Computed values

wurtzite AlN co-doped with Zn (8.33% of cation sites) and V (4.17% of cation sites) (stress-free, one quasi-random Al42Zn4V2N48 cell) was studied in HSE (remark: the same calculation in r2SCAN+rVV10 missed its lab check), where its electromechanical coupling factor kt² equals 5.8 %.
Within r²SCAN, wz-AlN with a cation-site Y concentration of 25% (stress-free, one quasi-random Al36Y12N48 cell) (remark: the same calculation in r2SCAN+rVV10 missed its lab check) is found to have an electromechanical coupling factor kt² of 10.7 %.
Within HSE, wurtzite AlN with Si on 6.25% of the cation sites and compensating vacancies on 2.08% of the cation sites (stress-free, one quasi-random Al44Si3N48 cell) (remark: the same calculation in r2SCAN+rVV10 missed its lab check) is found to have an electromechanical coupling factor kt² of 7.1 %.
Within r2SCAN+rVV10, titanium-doped wurtzite Al0.75Sc0.25N (12.5% of the cation sites) with 4.17% compensating cation vacancies (stress-free, one quasi-random Al28Sc12Ti6N48 cell) (remark: this method missed its lab check; functionals disagree widely) is found to have an electromechanical coupling factor kt² of 34.0 %.